Computed values

r2SCAN+rVV10 predicts that the reaction Cl* + MoO2Cl2 → MoO2Cl3* (bound by one of its O in the place of that Cl) on Si(100)-2×1:Cl, with a single Cl on every dimer atom (cell footprint 1.18 nm²) has a Mo–Cl separation at the saddle point for the bond that forms of 2.65 Å, an O–Si separation at the saddle point for the bond that forms of 1.71 Å, a d_TS(Cl–Si) of the bond cleaved in the reaction of 2.46 Å and a lower bound on the magnitude of the imaginary vibrational frequency at the transition state of 48 cm-1. r2SCAN+rVV10 predicts that the reaction MoO2Cl* → MoO2* + Cl* (further dissociation; following MoO2Cl2 → MoO2Cl* + Cl*; the grafted Mo is bonded to one N and one Ti of the surface) on adsorbate-free TiN(100) (cell cross-section 1.16 nm² parallel to the surface) (remark: other bonds change too) has a d(Mo–Cl) at the TS (bond cleaved) of 3.76 Å and a lower bound on the imaginary vibrational wavenumber of the transition state of 38 cm-1. r2SCAN+rVV10 gives the reaction MoCl5 → MoCl4* + Cl* on pristine Pt(111) (cell footprint 1.07 nm²) (remark: its electronic state is in doubt) a d_TS(Mo–Cl) of the bond cleaved in the reaction of 3.59 Å, a lower bound on the magnitude of the imaginary vibrational frequency at the transition state of 49 cm-1 and a ZPE correction to the transition-state energy, relative to the separated reactants of 0.01 eV. r2SCAN+rVV10 gives the etch step *MoO2Cl + *Cl → MoO2Cl2(g) (the Mo is an adatom, and takes Cl from the terrace) on Cl-covered Mo(110) (0.9 Cl atoms per nm² on the terrace) (simulation cell with a 1.12 nm² cross-section parallel to the surface) a molybdenum-chlorine distance in the transition-state geometry, for the bond that forms of 2.81 Å, a Mo–Cl separation at the saddle point (shortest of 3 bonds broken in the reaction) of 2.59 Å, a Mo–Cl separation at the saddle point (longest of 3 bonds broken in the reaction) of 4.23 Å and a lower bound on ν‡, the imaginary frequency at the saddle point of 69 cm-1. r2SCAN+rVV10 predicts that the reaction MoCl5 → MoCl4* + Cl* (dissociative adsorption) on bare Rh(111) surface (cell cross-section 0.99 nm² parallel to the surface) (remark: r2SCAN+rVV10's magnetism here may be an artefact) has a d(Mo–Cl) at the TS (bond cleaved) of 3.23 Å and a lower bound on the imaginary vibrational wavenumber of the transition state of 99 cm-1. r2SCAN+rVV10 gives the reaction MoOCl4 → MoOCl3* + Cl* (dissociative adsorption) on bare Cu(111) surface (cell cross-section 0.88 nm² parallel to the surface) (remark: the saddle covers only a later part of the step) a d(Mo–Cl) at the TS (bond cleaved) of 3.08 Å and a lower bound on the imaginary vibrational wavenumber of the transition state of 48 cm-1.